DFT results

crystal; space group; case; theory; result
GaAl₂Sb₃; #156; neutral vacant aluminum site (site 2 of 2), 24-atom supercell; DFT-PBE; "average outward movement of the atoms coordinating the defect site -0.234 Å; max. displacement of host atoms 0.287 Å"
TiMoC; #156; -; DFT-PBEsol; DOS near EF (about ±0.4 eV) 0.601 states/eV per atom
Na2BrF; P4/mmm; -; rSCAN; computed band gap 5.2 eV
CoZn; P-6m2; (11-20) surface, 7.7 Å film; DFT-PBEsol; "DOS near EF (about ±0.2 eV) 0.926 states/eV per atom; electron spin polarization in an energy window around EF -64.29 %; largest local spin magnetic moment μ_spin 1.573 μ_B"